First-principles data

At the B3LYP-D4/C-PCM level, aqueous HF + Si(NH2)2(OH)-NHSiH3 (nitride cluster model), fourth transition state of Si-N bond cleavage (2 further explicit waters, etchant at 1 mol/L, associative path; at this point: Si-F forms) shows a Si–N distance to the leaving group of 1.725 angstrom, an abs(ν_imag) of 125 cm⁻¹, an interatomic distance r(Si-F) for the developing bond of 2.641 angstrom and a bond angle between the attacking and departing groups of 174 deg.
At the B3LYP-D4/C-PCM level, the first intermediate in the aqueous cleavage of the Si-N bond of SiF3-NHSiF3 (a cluster model of silicon nitride) by F⁻ (3 further explicit waters, etchant at 1 mol/L, associative path; at this point: adduct) shows a Si–N distance to the leaving group of 1.733 angstrom.
According to B3LYP-D4/C-PCM, the first transition state for Si-N bond cleavage in the silicon nitride cluster model SiF3-N(SiH3)2 by H3PO4 in water (1 further explicit water, etchant at 1 mol/L, associative path; at this point: Si-O forms) has a Si–N distance to the leaving group of 1.688 angstrom, an abs(ν_imag) of 101 cm⁻¹, an interatomic distance r(Si-O) for the developing bond of 2.385 angstrom and a bond angle between the attacking and departing groups of 83 deg.
According to B3LYP-D4/C-PCM, the fourth transition state in the aqueous cleavage of the Si-N bond of Si(NH2)2-NH in the ring Si(NH2)2NH(SiH2NH)3 (a cluster model of silicon nitride) by acid hydrolysis with H3O⁺ (3 further explicit waters, etchant at 1 mol/L, associative path; at this point: Si-N breaks) has a Si–N distance to the leaving group of 2.477 angstrom and an abs(ν_imag) of 130 cm⁻¹.
At the B3LYP-D4/C-PCM level, the first TS of Si-N bond scission by the H2PO4⁻ ion in aqueous solution (Si(NHSiH3)2(NH2)-NH2 cluster model of silicon nitride) (3 further explicit waters, etchant at 1 mol/L, associative path; at this point: Si-O forms) shows a Si–N distance to the leaving group of 1.723 angstrom, an abs(ν_imag) of 80 cm⁻¹, an interatomic distance r(Si-O) for the developing bond of 2.391 angstrom and a bond angle between the attacking and departing groups of 79 deg.
At the B3LYP-D4/C-PCM level, the fourth transition state in the aqueous cleavage of the Si-N bond of SiF3-NHBH2 (a cluster model of SiBN) by acid hydrolysis with H3O⁺ (3 further explicit waters, etchant at 1 mol/L, associative path; at this point: Si-N breaks and H transfer) shows a Si–N distance to the leaving group of 2.906 angstrom and an abs(ν_imag) of 96 cm⁻¹.
According to B3LYP-D4/C-PCM, intermediate 2 of the SiF3-N(CH3)2 + OH⁻ reaction in water (Si–N scission, cluster model of SiCN) (3 further explicit waters, etchant at 1 mol/L, associative path; at this point: adduct) has a Si–N distance to the leaving group of 1.997 angstrom, a d(Si–O) of the new bond of 1.614 angstrom and an angle between the newly formed bond and the leaving-group bond of 94 deg.
According to B3LYP-D4/C-PCM, the first Si-N cleavage intermediate (silicon nitride cluster model Si(OH)F2-NHSiH3, etching species H2PO4⁻, aqueous) (3 further explicit waters, etchant at 1 mol/L, associative path; at this point: adduct) has a Si–N distance to the leaving group of 1.720 angstrom.
At the ωB97X-D3(BJ) level, the gas-phase reaction Si(OCH3)3(CH2CH2CH3) + cyclo[NHSiH2NHSiH2] → Si(OCH3)2(CH2CH2CH3)(NHSiH2NHSiH2OCH3) (second reactant: a molecular model of a silazane ring of two Si; surface modeled: silicon nitride) (remark: a structure keeps a stray imaginary mode) shows a r(Si-N) for the reacting bond of reactant 2 of 1.73 angstrom, a second-reactant Mayer bond order for the Si–N bond that undergoes reaction of 1.05 and a net atomic charge of the reacting Si in reactant 2 by Hirshfeld partitioning of 0.42 e.
At the B3LYP-D4/C-PCM level, the second transition state in the aqueous cleavage of the Si-N bond of Si(CH3)(NH2)2-NHSiH3 (a cluster model of SiCN) by HF with H3PO4 (3 further explicit waters, etchant at 1 mol/L, its parts already together, associative path; at this point: H transfer) shows a Si–N distance to the leaving group of 1.794 angstrom and an abs(ν_imag) of 759 cm⁻¹.
According to B3LYP-D4/C-PCM, third transition state, F⁻(aq) cleavage of Si-N in SiF3-N(CH3)SiH3 (cluster model of SiCN) (3 further explicit waters, etchant at 1 mol/L, associative path; at this point: 2 H transfers) has a Si–N distance to the leaving group of 1.904 angstrom and an abs(ν_imag) of 1113 cm⁻¹.
At the B3LYP-D4/C-PCM level, the third intermediate along the aqueous HF etching pathway of silicon nitride, modeled as Si-N bond cleavage in the SiF3-N(SiH3)2 cluster (2 further explicit waters, etchant at 1 mol/L, associative path; at this point: adduct) shows a Si–N distance to the leaving group of 2.003 angstrom, a d(Si–O) of the new bond of 1.871 angstrom and an angle between the newly formed bond and the leaving-group bond of 86 deg.